Computed values

CdCu₂SiS₂Te₂ [C2, No. 5]
functional: LAK
electron effective mass m*: 0.18 m0

PN9 [R-3]
functional: MVS
electron effective mass m*: 1.82 m0

dichlorodifluoromethane (CCl₂F₂) [Fdd2, No. 43], at 1 GPa
functional: PBEsol+D3
electron effective mass m*: 3.07 m0

Ti₂La₂O₅Se₂ [I4/mmm, No. 139]
functional: r²SCAN
electron effective mass m*: 0.91 m0

Mg2PbHg4Se7 [R3m]
functional: TASK
electron effective mass m*: 0.11 m0

nickel oxide (NiO) [R-3m, No. 166], +1.5% uniaxial strain along [1-100], other dimensions held
functional: HSE06
remark: doubtful
electron effective mass m*: 0.97 m0

CI₃F [Pnma, No. 62], on the lattice of CBr3F
functional: r2SCAN+D3(BJ)+SOC
electron effective mass m*: 1.00 m0

CaSn2O5 [C2/c]
functional: r²SCAN
electron effective mass m*: 0.32 m0

ordered Y₃Sc₀.₅In₀.₅N₄ [P2/m, No. 10]
functional: PBEsol
electron effective mass m*: 0.21 m0

Cd3Hg2S3Te2 [I-4m2]
functional: r²SCAN
remark: doubtful: the gap is so narrow that the bands may be inverted
electron effective mass m*: 0.04 m0

ordered PbCdS₁.₅Se₀.₅ [R3m, No. 160], on the lattice of Pb2Zn2S3Se
functional: r²SCAN
remark: doubtful
electron effective mass m*: 0.26 m0

SnLi₂Te₃ [Cm, No. 8], Cm order
functional: r²SCAN
remark: doubtful
electron effective mass m*: 0.31 m0

Al₂GeSe [I-42d, No. 122], -2.4% biaxial strain in the (001) plane
functional: r2SCAN+D3(BJ)
electron effective mass m*: 0.33 m0

Ba₅Sb₂OTe [P4/mmm, No. 123], on the lattice of Ba5Sb2OSe
functional: r²SCAN
electron effective mass m*: 0.25 m0

Sc₂Sr₃O₆ [I4/mmm, No. 139]
functional: SG4
electron effective mass m*: 1.30 m0

Li2MgCl4 [Cmmm]
functional: rSCAN
electron effective mass m*: 0.41 m0